Simulation summary

With r²SCAN, we obtain for orthorhombic Mg4TiN4 (space group Cmcm, no. 63) (temperature: 900, carriers: holes, doping: 19) a longitudinal modulus used as AMSET input of 221 GPa.
With r²SCAN, we obtain for cubic PdAl2 (space group Fm-3m, no. 225) a minimum optical phonon frequency at q = 0 of 241 cm-1 and a highest Γ-point phonon frequency without LO–TO splitting of 279 cm-1.
With r2SCAN+U, we obtain for tetragonal PdCr2O6 (space group P42/mnm, no. 136) a theoretical density of 5.75 g/cm3, a decomposition energy ΔEd (compound minus competing phases) of 14 meV/atom and a Fermi-level density of states of 0.20 per eV per atom.
Calculations on Sc4TiS8 (space group R-3m) with r²SCAN yield a percentage of the positive CTE contribution offset by negative-Grüneisen modes at room temperature (r2SCAN) of 0.00 % and a mean linear thermal expansion coefficient at room temperature within the full quasi-harmonic approximation (r2SCAN) of 22.8 ×10⁻⁶ K⁻¹.